[PBE0-D3(BJ)/SMD//B3LYP-D4] the aqueous cleavage of the Si-O bond of Si(OH)3-OSiH3 (a cluster model of SiO2) by HF, 3 further explicit waters, etchant at 1 mol/L, associative path (remark: this method missed its lab check): ΔG(separated reactants → reactant complex) at 25 °C = 12.3 kJ/mol, Gibbs activation energy ΔG‡ of TS1 measured from the separate reactants (2 H transfers with formation of the Si-F bond, 25 °C) = 58.3 kJ/mol, free energy of intermediate 1 (adduct) at 25 °C with respect to the separated reactants = 35.3 kJ/mol, Gibbs free energy of the second intermediate (adduct) relative to the separated reactants at 25 °C = 44.3 kJ/mol, relative Gibbs energy of the post-reaction complex (25 °C, separated reactants as zero) = 10.1 kJ/mol
[harmonic transition-state theory on r²SCAN+rVV10//rev-vdW-DF2] elementary step CH2C(CH2)CO* + * → CH2CCH2* + CO* on Ru(0001) (remark: the same calculation in rev-vdW-DF2 missed its lab check on barriers): base-10 logarithm of the forward reaction rate constant in s⁻¹ at 200 °C = 9.0, base-10 logarithm of the forward reaction rate constant in s⁻¹ at 300 °C = 9.8, base-10 logarithm of the forward reaction rate constant in s⁻¹ at 400 °C = 10.4, log10 k_b (s⁻¹ per site, unit coverages) at 300 °C = 3.0
[r²SCAN+rVV10] a-Al2O3 slab with 7.2 surface OH per nm², MoF6 adsorbed on a full inhibitor layer of butylphosphonic acid (bound by BuPO3H2 + OH* → PC4H10O3* + H2O; 5.4 per nm²), less one molecule per cell,, 1.11 nm² supercell (remark: one patch of a glass that a learned potential made; the reference layer relaxed to a lower form; the slab has a lower form): closest F···H contact, F of the molecule to H of an inhibitor = 2.23 Å, height of the precursor Mo atom above the topmost heavy atom of the undisturbed layer = -2.2 Å, q_Bader of the adsorbed molecule = -0.08 e
[ωB97X-D3(BJ)] gaseous SeH(CF3)⁻, doublet, anion of: hydrido(trifluoromethyl)selenium: zero-point vibrational energy (ZPVE) = 0.494 eV, harmonic wavenumber of the lowest-frequency vibration = 71 cm⁻¹, ω_max (harmonic) = 2466 cm⁻¹
[B2GP-PLYP-D3(BJ)//ωB97X-D3(BJ)] cleavage of the TaBr–Cl bond in gas-phase TaClBr (remark: not checked against measurements; includes a large, rough spin-orbit shift; a ground state's spin is unsure; spin-contaminated): BDE at 0 K = 5.19 eV
[DD-PBE0 on HSE06 geometries] monoclinic hafnium dioxide, Mo-for-Hf substitution, charge -2, spin 1, about C1 symmetry, nucleus: Hf with 7 O at 1.99 to 2.28 Å, 3.93 Å from the atom with the most spin (remark: this charge is never the stable one): site spin magnetisation (Voronoi-cell integration) = 0.007 electrons
[LDA] wurtzite GaN with Sc on 41.7% of the cation sites, with the dopants confined to every second basal plane, stress-free, Ga28Sc20N48 cell, lowest unconstrained path found for polarization reversal in 48 formula units (remark: not checked against measurements): energy barrier for polarization reversal = 73.5 meV per formula unit
[transition-state theory on rev-vdW-DF2//r²SCAN+rVV10] bare (100) face of TiN, reaction [C6H13S]* + MoO2Cl2 → Cl* + [C6H13S]MoO2Cl at a full inhibitor layer of hexanethiol (bound by HexSH → C6H13S* + ½ H2; 5.6 per nm²), less one molecule per cell,, 1.78 nm² periodic slab, gas held at 10 Pa (remark: not checked against measurements; a lower path may exist; from a constrained structure, not a true saddle; its electronic state is in doubt; the top may be a constrained point on the way into the layer; with estimated vibrations): log10(net TOF / s⁻¹) at 250 °C, without competing reactions = -11.7, log10(net TOF / s⁻¹) at 400 °C, without competing reactions = -5.8, log10(net TOF / s⁻¹) at 550 °C, without competing reactions = -2.0
[DLPNO-CCSD(T)/CBS//B3LYP-D4 plus ωB97M-V/SMD solvation] aqueous Si-Si cleavage reaction between HF and the Si(OH)3-SiH3 cluster model of silicon, with 3 extra explicit water molecules and 1 M etchant, via an associative route (remark: this method missed its lab check; the change with temperature is unreliable): lg(k/s⁻¹) per bond from Eyring theory at 80 °C and c(etchant) = 1 mol/L = -0.8
[r²SCAN+rVV10] gaseous antimony triiodide (SbI3), I atom (bonded to Sb; one of 3 alike), isolated gas-phase molecule: d_I-Sb = 2.73 Å
[ωB97M-V//ωB97X-D3(BJ)] gas-phase dissociation Ru(EtCp)Et(CO)2⁺ → Ru(EtCp)Et(CO)⁺ + CO (remark: not checked against measurements): energy of dissociation at 0 K = 0.82 eV
[r²SCAN+rVV10] clean GaN(000-1)-2×2 with Ga adatoms, reaction Al(CH3)3(g) → Al(CH3)2* + CH3* (dissociative adsorption; Al(CH3)2 goes to the N rest atom and CH3 to the Ga adatom) at an adatom and the nearest rest atom (bare Ga and bare N), 1.05 nm² cell: ZPE shift of the forward reaction barrier, from the adsorbed state = 0.00 eV, zero-point energy correction to the transition-state energy relative to the separated reactants = 0.00 eV, change in the pre-reaction adsorption energy on including ZPE = 0.00 eV, zero-point vibrational contribution to the energy of reaction, with the separated reactants as the zero of energy and the product as the final state = 0.03 eV
[r2SCAN] N-doped amorphous In-Ga-O (one N_O, In:Ga = 3:1), O site originally coordinated by two Ga (1.81, 1.99 Å) and one In (2.10 Å), Fermi level at the CBM, referenced to ½N2 and ½O2 (remark: a learned potential made the glass; not checked against measurements, and a related check on crystals missed; one site in one model): charged-state formation energy (q = +1) = 4.52 eV
[PBE0-D3(BJ)//ωB97X-D3(BJ)] the gas-phase dissociative electron attachment e⁻ + CrO2HEt → Cr(O)HEt⁻ + O (remark: not checked against measurements; the double hybrid and the other functionals disagree): 0 K thermochemical threshold energy = 3.12 eV
[r2SCAN] underdense amorphous InGaZnO4 of density 5.24 g/cm³, O atom (bonded to 2 In and 2 Zn; to 1 In and 2 Zn without the defect; 3.43 Å from the defect) at interstitial H (charge -1; as a hydroxyl; nearest metals Zn at 2.4 Å, Zn at 2.5 Å, Zn at 2.6 Å, In at 3.1 Å and Ga at 3.3 Å) (remark: not checked against measurements; a learned potential made the glass; metals trap two of the electrons, and in HSE06 such forms are almost never as stable as charge +1; includes a lasting rearrangement of the glass; without the cell's charged background, about 0.2 eV higher per unit of positive charge; with the core hole its sign may differ): initial-state ΔBE(O 1s) vs. the O mean in the defect-free film = 0.14 eV, initial-state chemical shift of the O 1s XPS binding energy from the same atom's defect-free value = 0.71 eV
[r²SCAN + T-matrix and Boltzmann transport] bixbyite In2O3 (space group Ia-3), Cu on In's site, S6-symmetric In site, neutral, 2 unpaired electrons, 1e20 defects/cm³ (remark: this method missed its lab check; leaves out scattering by the defect's spin or reorientation): mean phonon-defect scattering rate at 0.5 THz (force-constant perturbation only) = 0.0079 ns⁻¹, mean phonon-defect scattering rate at 1 THz (force-constant perturbation only) = 0.11 ns⁻¹, mean phonon-defect scattering rate at 1.5 THz (force-constant perturbation only) = 0.49 ns⁻¹, mean phonon-defect scattering rate at 2 THz (force-constant perturbation only) = 1.6 ns⁻¹, mean phonon-defect scattering rate at 3 THz (force-constant perturbation only) = 17 ns⁻¹, mean phonon-defect scattering rate at 4 THz (force-constant perturbation only) = 23 ns⁻¹